Relaxed structures from a DFT study of N on O's site near the interface of amorphous Al2O3 on amorphous InGaZnO4

They can include metastable forms and reference structures, such as a clean host or a free molecule. Learned potentials proposed many of the starting structures, and made any amorphous part.

A periodic cell (Al52Ga20In20NO157Zn20, charge +4, net moment 1 μB), relaxed in HSE06:
270
Lattice="11 0 0 0 11 0 0 0 25.6374" pbc="T T T"
O 10.806 2.662 0.09
O 0.093 10.081 0.062
O 7.457 9.146 0.254
In 2.534 4.028 0.388
Zn 3.537 0.825 0.661
Ga 9.035 3.015 0.655
In 3.588 8.283 0.744
O 3.611 5.943 0.763
Zn 6.337 10.565 0.846
O 1.493 8.108 1.032
In 9.364 9.02 1.036
In 0.35 6.343 1.192
O 6.02 3.096 1.331
O 8.578 4.708 1.316
Ga 6.676 4.847 1.294
O 2.997 2.403 1.684
N 4.556 5.893 1.657
O 0.626 0.807 1.796
O 3.427 10.11 1.786
Zn 1.468 10.011 1.858
Zn 0.423 2.777 2.087
O 1.121 4.614 2.075
O 9.461 2.166 2.278
O 4.537 7.096 2.33
O 5.852 0.256 2.525
O 9.797 7.301 2.458
O 8.854 10.344 2.576
Ga 6.046 2.04 2.772
Ga 10.288 0.417 3.034
O 6.698 5.51 3.093
Zn 8.771 5.63 3.14
Ga 2.941 2.106 3.507
O 1.258 6.767 3.502
O 0.387 9.702 3.473
O 4.705 2.614 3.913
Ga 1.495 4.927 3.919
Ga 10.869 7.949 3.884
O 6.149 9.038 3.852
In 4.447 10.238 3.888
Zn 8.922 2.706 4.038
O 1.434 3.01 4.047
Zn 3.15 7.065 3.956
O 7.259 1.862 4.156
Zn 5.213 4.54 4.174
In 7.475 10.649 4.189
O 2.855 0.482 4.34
O 3.362 5.142 4.429
O 9.585 4.423 4.461
In 6.334 7.162 4.467
O 10.228 1.242 4.701
O 3.204 8.742 4.827
Zn 1.62 10.031 4.954
O 8.163 6.786 5.223
O 5.891 0.27 5.582
Zn 0.16 2.982 5.613
Ga 5.748 2.183 5.745
O 6.336 4.013 5.672
O 10.736 8.066 5.669
O 1.05 4.985 5.791
O 8.553 10.117 5.886
O 5.1 6.727 6.081
In 8.5 4.882 6.168
In 2.848 4.138 6.436
O 3.998 2.352 6.463
In 9.942 0.508 6.708
Zn 0.431 6.545 6.731
O 0.919 10.647 6.673
In 8.887 8.159 6.773
Zn 2.681 0.903 6.891
In 3.879 8.188 6.872
O 9.663 2.702 6.985
O 1.464 2.594 7.079
O 3.855 10.254 7.136
Zn 5.763 5.345 7.437
O 9.658 6.187 7.491
In 6.64 10.691 7.505
O 1.879 7.657 7.557
O 6.16 1.922 7.817
O 7.107 8.669 7.81
Ga 0.946 9.271 7.909
O 4.087 4.463 8.023
O 7.526 4.513 7.95
O 8.511 0.427 8.282
Ga 4.471 2.626 8.412
In 8.077 2.573 8.507
O 10.235 8.862 8.466
In 0.296 3.02 8.759
O 3.384 1.155 8.994
O 4.279 8.34 8.991
Ga 3.919 10.229 9.008
Zn 8.733 5.493 9.135
O 0.014 0.982 9.173
O 5.933 6.098 9.303
O 2.017 9.71 9.371
O 5.731 10.538 9.543
Zn 2.327 7.592 9.604
In 6.319 8.109 9.646
O 9.553 3.745 9.681
Zn 1.687 0.512 9.989
O 1.727 3.85 9.987
Ga 10.059 7.89 10.074
O 8.389 7.047 10.242
In 9.426 0.18 10.25
O 4.659 3.291 10.282
Ga 4.749 5.213 10.344
O 0.548 6.888 10.394
O 7.871 1.723 10.507
Zn 6.057 1.144 10.615
O 3.26 6.344 10.738
Ga 2.966 2.942 11.099
O 9.738 9.354 11.192
O 2.173 1.377 11.6
In 1.239 5.237 11.588
In 9.165 2.949 11.684
O 3.368 9.305 11.83
O 5.873 8.488 11.921
O 5.46 5.894 12.029
Zn 7.549 6.303 11.958
Ga 4.222 7.468 11.96
O 10.077 0.984 12.133
O 5.192 1.166 12.297
O 0.048 3.479 12.335
O 2.893 4.142 12.472
O 8.191 4.587 12.457
Zn 4.868 10.302 12.516
Ga 0.796 1.302 12.805
Ga 9.75 8.957 12.986
O 8.271 7.783 13.211
Ga 2.192 9.079 13.232
Zn 4.386 4.834 13.394
O 0.465 8.247 13.368
O 3.197 7.321 13.464
O 0.507 5.536 13.578
Ga 5.976 1.977 13.706
O 7.855 2.134 13.74
Ga 6.648 8.439 13.738
O 1.399 10.748 13.725
O 5.905 3.778 13.993
Al 10.98 3.922 14.104
Al 7.726 4.059 14.07
O 6.213 10.182 14.097
O 0.435 2.132 14.424
O 9.461 10.04 14.453
Al 0.582 6.93 14.559
In 9.354 1.133 14.86
O 9.349 3.806 14.913
O 7.4 5.568 15.066
O 2.94 9.22 15.062
O 5.672 7.604 15.195
O 4.057 5.655 15.296
Al 3.543 7.49 15.255
O 5.335 1.455 15.41
O 10.153 7.24 15.534
Al 1.743 10.454 15.459
O 1.895 6.72 15.687
Al 6.203 10.944 15.687
O 2.984 3.297 15.766
Al 5.747 5.699 15.811
O 0.637 4.175 15.895
Al 9.747 8.994 15.872
Al 2.383 4.971 15.977
Al 8.608 6.494 16.005
Al 1.287 2.435 16.107
O 7.839 0.344 16.263
O 2.112 0.904 16.308
O 8.137 8.261 16.262
O 0.32 9.72 16.334
Al 4.521 2.723 16.428
O 10.413 1.888 16.685
Al 9.721 3.595 16.716
O 5.645 4.108 16.788
O 5.501 9.77 16.79
Al 6.476 8.229 16.866
O 8.9 5.19 17.219
O 3.851 7.68 17.209
O 8.022 2.891 17.321
O 6.57 6.417 17.362
Al 7.176 4.396 17.631
O 2.321 5.198 17.744
Al 4.105 9.327 17.743
Al 7.895 1.225 17.798
O 2.637 10.132 17.825
O 4.172 1.878 17.947
O 1.489 2.565 18.047
Al 0.857 9.626 18.047
Al 2.552 6.874 18.136
Al 2.532 0.988 18.162
O 1.182 7.915 18.424
O 10.344 3.634 18.525
O 6.44 0.659 18.648
O 6.795 8.566 18.647
Al 10.817 1.82 18.663
Al 1.188 4.252 18.743
O 10.123 9.198 18.667
O 0.803 0.24 18.855
O 9.215 0.877 18.912
Al 7.192 6.843 19.093
Al 9.431 5.084 19.219
O 8.94 6.834 19.151
O 7.304 4.837 19.349
Al 10.594 7.53 19.26
O 0.225 5.732 19.439
Al 4.957 1.543 19.526
O 4.639 9.365 19.544
Al 6.389 10.121 19.571
O 3.405 6.692 19.721
Al 9.386 10.34 19.774
O 3.275 0.802 19.993
O 2.177 4.133 20.251
O 5.972 6.622 20.397
Al 4.632 7.738 20.38
O 0.486 1.999 20.462
O 5.723 2.899 20.496
O 7.844 9.957 20.605
Al 1.005 0.259 20.717
Al 6.021 4.756 20.797
O 5.584 0.322 20.92
O 2.021 9.689 20.879
O 9.533 4.858 20.972
Al 2.91 5.545 20.986
O 10.761 7.687 21.001
Al 3.763 10.346 21.07
O 10.375 10.567 21.162
Al 1.454 3.035 21.444
Al 0.023 5.871 21.475
Al 1.264 8.298 21.713
Al 6.47 1.782 21.804
O 4.348 4.854 21.818
O 1.802 6.589 21.837
O 4.096 8.519 21.843
O 8.153 2.387 21.947
Al 8.601 4.074 22.16
O 7.044 4.94 22.286
O 0.703 4.27 22.39
Al 7.733 9.979 22.363
O 1.142 0.475 22.519
O 2.799 2.512 22.51
Al 10.616 10.453 22.929
O 3.931 10.932 22.924
Al 4.172 3.492 23.005
O 7.175 0.523 23.11
O 10.258 6.161 23.129
O 6.31 9.28 23.075
O 5.656 2.567 23.189
O 0.572 8.931 23.242
O 9.104 9.271 23.161
Al 2.542 0.959 23.355
Al 4.206 8.272 23.567
Al 8.646 1.861 23.661
O 9.37 3.676 23.708
Al 9.494 7.599 23.721
Al 6.637 5.786 23.79
Al 5.502 10.839 23.817
Al 10.868 4.634 23.884
O 10.005 0.764 24.018
O 5.359 6.996 24.031
O 7.838 7.062 24.131
O 2.698 8.258 24.454
Al 6.61 8.31 24.558
O 4.047 3.48 24.769
O 2.031 0.962 25.015
Al 0.964 8.62 24.956
O 5.014 9.276 25.021
Al 5.915 2.772 25.087
O 6.448 4.643 25.081
O 7.764 2.209 25.184
O 0.964 5.142 25.16
O 5.339 0.901 25.292
O 10.34 7.668 25.313
Al 0.27 0.917 25.501

A periodic cell (Al52Ga20In20O158Zn20), relaxed in r2SCAN:
270
Lattice="11 0 0 0 11 0 0 0 25.6374" pbc="T T T"
O 7.283 9.114 0.274
In 2.574 4.12 0.367
Ga 9.064 3.074 0.538
Zn 3.569 0.908 0.689
O 3.462 6.096 0.771
In 3.599 8.355 0.751
Zn 6.592 10.792 0.885
O 1.472 8.272 1.01
In 9.123 8.844 1.138
O 8.673 4.765 1.228
Ga 6.801 4.876 1.19
O 5.926 3.207 1.262
In 0.397 6.425 1.251
O 0.473 0.764 1.501
O 2.879 2.455 1.724
O 4.415 5.946 1.82
Zn 1.414 10.077 1.822
O 3.358 10.216 1.786
Zn 0.522 2.799 2.032
O 1.117 4.671 2.106
O 9.552 2.291 2.153
O 8.637 10.538 2.297
O 5.714 0.43 2.437
O 4.397 7.246 2.493
O 9.735 7.319 2.528
Ga 5.987 2.196 2.742
Ga 10.152 0.486 2.84
O 6.67 5.586 2.929
Zn 8.696 5.72 3.186
O 0.251 9.809 3.401
O 1.217 6.887 3.51
Ga 2.907 2.258 3.576
O 6.053 9.157 3.728
In 4.346 10.368 3.84
O 4.667 2.789 3.904
Zn 8.94 2.826 3.913
Ga 10.793 8.038 3.931
O 7.278 1.973 4.034
Ga 1.437 5.028 3.953
O 1.35 3.097 4.058
Zn 3.086 7.201 4.139
In 7.366 10.761 4.106
Zn 5.15 4.733 4.156
O 2.755 0.638 4.449
In 6.225 7.278 4.422
O 10.173 1.308 4.515
O 9.591 4.507 4.453
O 3.287 5.255 4.521
O 3.118 8.939 4.936
Zn 1.455 10.118 4.944
O 8.1 6.865 5.123
O 5.752 0.445 5.443
O 6.378 4.151 5.545
O 8.655 10.021 5.524
Zn 0.089 3.116 5.612
Ga 5.707 2.377 5.707
O 10.748 8.199 5.715
O 0.963 5.097 5.84
In 8.395 4.966 6.13
O 5.026 6.903 6.13
In 9.755 0.535 6.456
O 3.966 2.593 6.483
Zn 2.661 1.071 6.614
In 2.771 4.344 6.575
In 8.758 8.258 6.728
O 0.794 10.789 6.664
Zn 0.4 6.685 6.795
O 9.637 2.705 6.929
O 1.429 2.602 7.015
In 3.929 8.466 6.981
O 3.861 10.621 7.309
O 9.573 6.311 7.426
In 6.217 10.898 7.489
Zn 5.781 5.724 7.551
O 1.894 7.836 7.565
O 6.851 8.863 7.596
O 6.114 2.103 7.668
O 8.243 0.524 7.928
Ga 0.878 9.403 7.886
O 7.446 4.644 7.97
O 4.113 4.731 8.094
Ga 4.549 2.89 8.42
In 8.023 2.642 8.482
O 10.191 8.922 8.488
In 0.19 2.705 8.7
Zn 8.779 5.567 9.103
O 4.236 8.664 9.107
Ga 3.716 10.591 9.222
O 3.457 1.589 9.341
O 6.053 6.492 9.374
O 1.885 9.951 9.384
O 9.568 3.789 9.567
Zn 2.477 7.795 9.613
O 10.446 0.98 9.652
In 6.467 8.57 9.726
O 5.545 10.905 9.673
O 1.667 3.694 9.764
In 8.604 10.753 9.968
O 5.168 3.478 10.146
Ga 10.228 7.955 10.121
Ga 4.979 5.33 10.316
O 0.769 6.968 10.265
O 8.682 6.994 10.369
O 7.813 1.79 10.478
Zn 0.699 10.874 10.61
Zn 5.899 1.649 10.699
O 3.377 6.376 10.693
Ga 2.774 2.571 10.819
In 1.469 5.219 11.205
O 10.405 9.396 11.352
In 9.339 2.911 11.514
O 1.826 1.163 11.564
Zn 7.672 6.235 11.927
O 3.318 9.312 11.888
Ga 4.287 7.505 11.971
O 5.849 8.596 11.981
O 2.97 3.923 12.088
O 5.528 5.939 12.073
O 10.955 4.148 12.222
O 5.035 1.288 12.395
O 8.11 4.419 12.356
Zn 4.917 10.373 12.435
O 10.078 1.3 12.789
Ga 9.917 8.795 13.032
Ga 0.919 1.174 13.128
O 8.326 7.752 13.133
Zn 4.231 4.805 13.179
Ga 2.237 8.948 13.343
O 3.269 7.249 13.488
O 0.566 7.972 13.563
Ga 6.725 8.474 13.717
Ga 5.834 2.054 13.827
Al 0.146 3.964 13.949
O 1.358 10.582 13.927
O 7.668 2.186 13.983
Al 7.918 3.989 14.032
O 5.748 3.894 14.079
O 6.304 10.236 14.061
O 1.033 2.501 14.344
O 1.245 5.255 14.383
O 9.508 9.858 14.471
In 9.237 0.978 14.744
O 9.576 3.841 14.806
Al 0.712 6.834 14.923
O 7.472 5.421 15.047
O 5.7 7.6 15.092
O 3.076 9.161 15.109
O 4.047 5.585 15.229
Al 3.765 7.445 15.271
O 5.284 1.385 15.49
Al 5.733 5.144 15.453
O 10.149 7.083 15.701
Al 1.827 10.293 15.652
Al 6.229 10.893 15.687
O 2.992 3.232 15.871
Al 2.389 4.923 15.913
Al 9.73 8.875 15.93
O 2.063 6.881 16.063
Al 1.306 2.36 16.151
Al 8.51 6.39 16.176
O 8.094 8.195 16.248
O 7.876 0.184 16.275
O 2.133 0.827 16.367
O 10.435 1.736 16.358
O 0.345 9.55 16.421
Al 4.469 2.604 16.538
O 0.61 4.045 16.557
Al 9.808 3.438 16.693
O 5.649 3.95 16.814
Al 6.381 8.071 16.817
O 5.528 9.73 16.777
O 8.02 2.73 17.214
O 8.918 4.988 17.233
O 6.767 6.29 17.318
O 4.142 7.621 17.257
Al 7.212 4.259 17.614
O 2.601 5.072 17.735
Al 7.968 1.093 17.79
Al 4.176 9.289 17.771
O 2.645 10.009 17.784
O 4.157 1.738 18.026
Al 2.63 6.807 17.951
Al 0.865 9.479 18.14
Al 2.519 0.859 18.246
O 1.455 2.355 18.2
Al 1.161 4.197 18.404
O 1.306 7.834 18.542
O 10.177 3.31 18.616
O 6.794 8.477 18.628
O 6.497 0.564 18.66
O 10.152 9.015 18.731
O 0.122 5.605 18.835
O 9.281 0.692 18.925
Al 10.854 1.699 18.945
O 0.828 0.064 19
Al 9.47 4.922 19.148
Al 7.22 6.763 19.051
O 8.931 6.694 19.188
Al 10.645 7.294 19.18
O 7.328 4.656 19.35
Al 4.987 1.407 19.561
O 4.67 9.313 19.56
Al 6.453 10.02 19.579
O 3.401 6.66 19.674
Al 9.459 10.171 19.852
O 3.294 0.647 20.042
O 1.907 4.164 20.213
O 5.983 6.516 20.324
Al 4.657 7.648 20.335
O 5.705 2.803 20.477
O 7.889 9.839 20.642
O 0.475 1.803 20.667
Al 6.043 4.663 20.727
Al 2.899 5.461 20.846
Al 1.024 0.063 20.869
O 5.646 0.24 20.929
O 9.747 4.735 20.939
O 10.843 7.335 20.935
O 2.056 9.512 20.95
Al 3.801 10.217 21.113
O 10.408 10.368 21.295
Al 1.412 3.011 21.453
O 4.346 4.774 21.679
Al 1.264 8.09 21.671
Al 6.477 1.727 21.787
Al 0.089 5.689 21.76
O 4.187 8.428 21.833
O 8.155 2.353 21.858
O 1.874 6.406 21.909
Al 8.659 4.032 22.079
O 7.109 4.921 22.188
O 2.848 2.461 22.391
Al 7.812 9.977 22.405
O 1.243 0.244 22.65
O 0.698 4.084 22.612
Al 4.178 3.485 22.935
O 3.979 10.906 22.901
O 7.199 0.526 23.118
O 6.38 9.268 23.064
O 5.681 2.583 23.151
O 0.413 8.527 23.171
Al 10.694 10.329 23.187
Al 2.626 0.962 23.338
O 10.219 5.997 23.289
O 9.108 9.294 23.327
Al 4.171 8.094 23.545
Al 8.57 1.847 23.621
O 9.229 3.638 23.71
Al 6.757 5.76 23.708
Al 9.618 7.586 23.741
Al 5.496 10.734 23.849
O 10.003 0.889 23.934
O 5.415 6.903 23.942
Al 10.84 4.384 24.138
O 7.896 7.067 24.113
O 2.671 8.104 24.401
Al 6.593 8.26 24.513
O 4.079 3.56 24.705
Al 1.006 8.568 24.879
O 4.929 9.196 24.892
O 2.149 1.294 24.972
Al 5.898 2.791 25.042
O 6.539 4.62 24.996
O 0.401 10.222 25.011
O 7.74 2.145 25.221
O 1.006 5.263 25.182
O 5.343 0.894 25.26
Al 0.353 1.03 25.273
O 10.329 7.745 25.405
O 10.873 2.877 25.508
